the Σ37 (610)[001] symmetric tilt grain boundary in fcc Ir / PBEsol + spin-orbit coupling + Landauer transport (remark: the same calculation in r2SCAN missed its lab check; may not be converged) / specific resistance: 0.510 fΩ m² / mean electron reflection probability: 49.6 % / Landauer conductance per area: 0.9731 ×10¹⁵ S/m²
TaCl$_5$ on the hydroxylated (0001) surface of hexagonal La$_2$O$_3$ carrying 10.0 OH groups per nm², coverage 0.83 per nm², intact / RPBE-D3//r2SCAN+rVV10 (remark: not checked against measurements; one of several forms of this termination; the surface is metastable, as it has a lower form; a bond of the surface opens) / adsorption energy (negative if bound): -3.55 eV
cubic CaF$_2$ (calcium fluoride) in Fm$\bar{3}$m, substitutional Si on the F site / DD-RSH-CAM / distance from the Si atom to its nearest neighbour, F (charge +5): 1.65 Å / displacement of the Si atom from the lattice site (charge +5): 1.76 Å / distance from the Si atom to its nearest neighbour, F (charge +3): 1.67 Å / displacement of the Si atom from the lattice site (charge +3): 2.08 Å / distance from the Si atom to its nearest neighbour, F (charge +2): 1.70 Å / displacement of the Si atom from the lattice site (charge +2): 1.79 Å
amorphous HfO2 with 6.7 OH per nm², tricarbonyl(trimethylenemethane)ruthenium adsorbed on a full inhibitor layer of trimethoxy(propyl)silane (bound by Si(nPr)(OMe)3 + H* → SiC5H13O2* + CH4O; 2.5 per nm²), 1.19 nm² cell, gas at 10 Pa / transition-state theory on HSE06-D3(BJ)//r2SCAN+rVV10 (remark: not checked against measurements; one patch of a glass that a learned potential made; with estimated vibrations) / log10 of the equilibrium fractional coverage by the intact molecule, ignoring reactions (250 °C): -9.5